Simulation summary

crystal; space group; method; magnetic moment [μB/atom]
NaLi3N4; Cmmm; r2SCAN meta-GGA; 0.00
Au2CaGa2; I4/mmm; r2SCAN meta-GGA; 0.00
CsCrH2; I-42d; r2SCAN+rVV10; 0.00
IrLi2PtTe4; P-3m1; r2SCAN meta-GGA; 0.00
TaRe2SiN2; P-3m1; r2SCAN meta-GGA; 0.17
N2Zn3; Ia-3; HSE06 hybrid DFT; 0.00
Cl6CuMnRb2; I4/mmm; DFT (PBE); 0.40
CsNa2P; P-6m2; LAK; 0.00
Ag4Cl5Rb; I-4; HSE06 hybrid DFT; 0.00
BrSSb; Pnma; r2SCAN+D4; 0.00
Sc4ReRu6As6; Im-3m; r2SCAN meta-GGA; 0.00
As2Ge3Na2O12; R-3; r2SCAN meta-GGA; 0.00
AuYZn; P6_3/mmc; DFT (PBE); 0.00
F6Hg2ScTl; Pmmm; r2SCAN+rVV10; 0.00
RbV2O4; C2/m; DFT (PBE); 0.43
Au2GaMn; P4/mmm; r2SCAN meta-GGA; 0.00